First-principles data

substitutional Ru on Si sites at the (114)[1-10] symmetric tilt grain boundary of C11b-MoSi2, solute swapped for a Si atom 0.2 Å from the plane of the boundary, one per 0.81 nm² of boundary area
functional: DFT-r2SCAN
remark: not checked against measurements; may not be fully relaxed
solute segregation energy, referenced to a substitutional site in bulk MoSi2 (negative values favour segregation): -4.06 eV

Cl substituting for Si at the coincidence interface of tetragonal MoSi2(110) with N-terminated WC-type TaN(0001), 0.71 nm² of interface per solute atom, surface cell ratio 4:9, relative rotation 0.1°, residual TaN strain 2.8% / 2.5%
functional: DFT-r2SCAN
remark: not checked against measurements; an idealized interface, with no sites tried inside the TaN
segregation energy at the most stable site, relative to a substitutional site in bulk MoSi2 (negative = favorable segregation): -2.92 eV

P substituting for Mo at the metastable coincidence interface between tetragonal MoSi2(110) and O-terminated α-quartz SiO2(0001), 1.59 nm² of interface per solute atom, surface cell ratio 9:7, relative rotation 19°, residual SiO2 strain 4.4% / 4%
functional: DFT-PBEsol
remark: not checked against measurements; an idealized interface, with no sites tried inside the SiO2; the partner has distorted; the clean interface may be only metastable
segregation energy at the most stable site, relative to a substitutional site in bulk MoSi2 (negative = favorable segregation): -6.77 eV

P substituted for Mo at the coincidence interface of tetragonal MoSi2(110) and the Ti(0001) surface, one impurity atom per 0.71 nm², near-coincidence match of 4:9 surface cells, in-plane rotation 0.1°, misfit accommodated by straining the titanium 2.8% and 2.5%
functional: RPBE
remark: not checked against measurements; an idealized interface, with no sites tried inside the Ti
segregation energy at the most stable site, relative to a substitutional site in bulk MoSi2 (negative = favorable segregation): -4.49 eV